DFT results

formula; case; theory; remark; result
SiF* + H* -> HF* + Si* step on the Mo(321) slab; -; r2SCAN+rVV10//rev-vdW-DF2; not checked against measurements; reaction energy at infinite separation of the adsorbed species 1.52 eV
a-SiO2 with a surface OH coverage of 4.1 per nm²; "reaction O-H* + Mo(PhEt)2 → O-Mo(PhEt)(PhEt·H)* (Mo(PhEt)2 = bis(ethylbenzene)molybdenum) at a full inhibitor layer of trimethoxy(propyl)silane (bound by Si(nPr)(OMe)3 + H* → SiC5H13O2* + CH4O; 2.8 per nm²), 1.45 nm² cell"; rev-vdW-DF2//r2SCAN+rVV10; "not checked against measurements; one patch of a glass that a learned potential made; the slab has a lower form"; energy of the adsorbed products relative to the separated reactants 2.64 eV
Si(111) with one H bonded to every outermost Si atom; etch step (*Si)GeF3 + F(g) → *Si• + GeF4(g) (F• breaking the last Ge-Si back bond, from the Ge side), 1.15 nm² cell; HSE06-D3(BJ)//r2SCAN+rVV10; not checked against measurements; net reaction energy including product desorption, relative to the separated reactants -1.97 eV
*Ni(CH2CHCH) → *Ni + *CH2CHCH on Ni(111); -; RPBE//rev-vdW-DF2; this method puts whole depositions too far uphill; reaction energy at infinite separation of the adsorbed species 0.13 eV
Pt(111) with 5.6 Cl per nm² on its terrace; etch step *PtCl3 + *Cl → PtCl4(g) (the Pt is an adatom, and takes Cl from the terrace), 1.07 nm² cell; RPBE//r2SCAN+rVV10; "not checked against measurements; its electronic state is in doubt; the open-shell product is less sure"; "reaction energy including product desorption 1.73 eV; energy change on desorption of the gaseous product 1.31 eV; negative of the adsorption energy of the gaseous product in its most stable adsorbed form found 1.36 eV"
(100)-(2×1) Si0.5Ge0.5 with one H on each dimer atom; "etch step (*Si)2GeH2 + H(g) → (*Si)GeH3 + *Si• (H• breaking the Ge-Si back bond, from the Ge side; once the site has reacted with 1 H2), at a site where one Ge atom starts bonded to H at 1.53, H at 1.54, Si at 2.39, Si at 2.40 Å, 1.22 nm² cell"; r2SCAN+rVV10; "not checked against measurements; one random arrangement of the alloy"; reaction energy referenced to the separated reactants -0.95 eV
clean (111) facet of Cu; reaction SiH2I2 → SiH2I* + I*, 0.88 nm² cell; r2SCAN+rVV10; not checked against measurements; energy of the adsorbed products relative to the separated reactants -2.66 eV
a-HfO2 with a surface OH coverage of 6.7 per nm²; "reaction [C5H7O2]* + Hf(MeCp)2Me(OMe) → Me* + [C5H7O2]Hf(MeCp)2(OMe)* (Hf(MeCp)2Me(OMe) = methoxo(methyl)bis(methylcyclopentadienyl)hafnium) at a full inhibitor layer of acetylacetone (enol) (bound by Hacac + OH* → C5H7O2* + H2O; 3.3 per nm²), less one molecule per cell,, 1.19 nm² cell"; r2SCAN+rVV10; "not checked against measurements; a product has no bond to the surface, and might desorb; one patch of a glass that a learned potential made"; energy of the adsorbed products relative to the separated reactants 0.38 eV